Simulation summary

vdW-DF-C09 predicts that S(O) (6-fold site) in BaO6PbTa2 (space group Cmmm) (substitution level 1/18) (remark: doubtful: it includes the strain energy of another functional's geometry) has a substitution energy E_sub of 4.1 eV.
PET-OMAD-S (machine-learned potential) predicts that Lu(Mo) (site 1 of 2) in molybdenum mononitride (space group P63/mmc) (substitution level 1/16) has a substitution energy E_sub of -1.8 eV.
HSE06 hybrid DFT gives Co substituting for Ti (7-fold site) in Ti5Te4 (space group I4/m) (1 in 15) a substitution energy E_sub of 2.0 eV.
HSE06 hybrid DFT predicts that In(Cd) in CaCdK2Sb2 (space group P-4m2) (substitution level 1/4) (remark: doubtful: it includes the strain energy of another functional's geometry) has a substitution energy E_sub of 0.7 eV.
rVV10 predicts that Sb(Te) (site 2 of 2) in ordered PtS0.5SeTe0.5 (space group Pm) (substitution level 1/4) has a substitution energy E_sub of 0.0 eV.
DFT (PBEsol) gives Si(Ge) (site 1 of 3) in CuGe4Ir3Sr2 (space group C222) (substitution level 1/12) a substitution energy E_sub of -0.5 eV.
r²SCAN+rVV10+SOC predicts that Pb substituting for In (site 2 of 2) in La9In3N2 (space group P-3m1) (1 in 6) (remark: doubtful: it includes the strain energy of another functional's geometry) has a substitution energy E_sub of -0.4 eV.
r²SCAN+D3(BJ) gives S(Br) in a sheet of BrRhTe (substitution level 1/12) a substitution energy E_sub of 1.1 eV.
r2SCAN meta-GGA gives La substituting for Ba (14-fold site) in Ba4SrInAl5 (space group P-6m2) (1 in 12) (remark: doubtful) a substitution energy E_sub of -0.5 eV.
DFT (PBEsol) predicts that W(Mo) (next to 2 Mo and 6 Ta) in Mo3Ta5 (space group Pmm2) (substitution level 1/12) has a substitution energy E_sub of 0.2 eV.
r2SCAN meta-GGA predicts that Se(S) in S4SnY5 (space group I4/m) (substitution level 1/12) has a substitution energy E_sub of 0.4 eV.
DFT-LDA gives Hg(In) in CuAu-type copper indium sulfide (substitution level 1/8) (remark: doubtful: it includes the strain energy of another functional's geometry) a substitution energy E_sub of 1.2 eV.
DFT-LDA predicts that Cu(Co) in CoRhTa4 (space group P4/mcc) (substitution level 1/4) (remark: doubtful: it includes the strain energy of another functional's geometry) has a substitution energy E_sub of 1.3 eV.
SevenNet-l3i5 (machine-learned potential) predicts that Hf(Zr) (14-fold site) in FeSb2Zr6 (space group P31m) (substitution level 1/18) has a substitution energy E_sub of 0.0 eV.
vdW-DF3-opt1 predicts that Ga(Bi) (site 2 of 2) in Bi3Se4 (space group R-3m) (substitution level 1/12) (remark: doubtful: it includes the strain energy of another functional's geometry) has a substitution energy E_sub of -0.5 eV.
MACE-MPA-0 (machine-learned potential) gives La(Y) (5-fold site) in C5Y4 (space group Pbam) (substitution level 1/16) a substitution energy E_sub of 0.6 eV.
SevenNet-l3i5 (machine-learned potential) predicts that As substituting for Sb (site 2 of 5) in BeSb2 (space group C2/c) (1 in 32) has a substitution energy E_sub of -0.3 eV.
r2SCAN meta-GGA gives Ge(Sn) in O6SnSrTe (space group P312) (substitution level 1/6) a substitution energy E_sub of 0.0 eV.
PET-OMat-S (machine-learned potential) predicts that In substituting for Zn (site 3 of 3) in Ca2Zn4Ga3Si (space group P-4m2) (1 in 12) has a substitution energy E_sub of 0.4 eV.
r²SCAN+rVV10 gives Te(Sb) (next to 3 Ga and 1 In) in ordered In0.125Ga0.875P0.75Sb0.25 (space group Pm) (substitution level 1/4) (remark: doubtful) a substitution energy E_sub of 0.4 eV.
OFR2 predicts that Ag(Mg) in magnesium peroxide (space group Pa-3) (substitution level 1/16) (remark: doubtful: it includes the strain energy of another functional's geometry) has a substitution energy E_sub of 6.3 eV.
vdW-DF2 predicts that Sn(Sb) in Nb3Sb2Te5 (space group I-43m) (substitution level 1/8) has a substitution energy E_sub of 0.6 eV.
DFT (PBEsol) predicts that Cu(Au) (6-fold site) in Au5Ba2Pt5 (space group Pmmm) (substitution level 1/10) has a substitution energy E_sub of 0.2 eV.
PET-OMAD-S (machine-learned potential) gives Zn substituting for Be in BeAg2SnSe4 (space group I-42m) (1 in 4) a substitution energy E_sub of 0.2 eV.
HSE06 hybrid DFT gives Se(S) in Bi2Rh3S2 (space group I213) (substitution level 1/8) (remark: doubtful: the cells may differ in a second way, such as a distortion that only some of them made, so their differences needn't come from the stated change) a substitution energy E_sub of 0.0 eV.
DFT (PBEsol) gives As(S) in Ag2HgSSe3Si (space group Cm) (substitution level 1/4) a substitution energy E_sub of 1.3 eV.
r2SCAN meta-GGA gives W substituting for Ta (15-fold site) in Ta4Cr3 (space group Cmmm) (1 in 16) a substitution energy E_sub of 0.4 eV.
r2SCAN meta-GGA gives Ag(As) in cadmium diarsenide (space group I4122) (substitution level 1/16) a substitution energy E_sub of 1.8 eV.
r²SCAN+D3(BJ) gives Sb(S) (site 1 of 4) in 6R-tantalum disulfide (space group R3m) (substitution level 1/16) (remark: doubtful: the cells may differ in a second way, such as a distortion that only some of them made, so their differences needn't come from the stated change) a substitution energy E_sub of 2.3 eV.
DFT (PBEsol) predicts that Ag(Rh) in Fe5Pt2Rh (space group I4/mmm) (substitution level 1/4) has a substitution energy E_sub of 1.0 eV.
r2SCAN meta-GGA gives Ti substituting for Zr in CaZrCu2 (space group P4/mmm) (1 in 8) a substitution energy E_sub of 0.2 eV.
r2SCAN meta-GGA predicts that Cl substituting for O (site 3 of 3) in Sc3NO3 (space group P21/m) (1 in 12) has a substitution energy E_sub of 4.7 eV.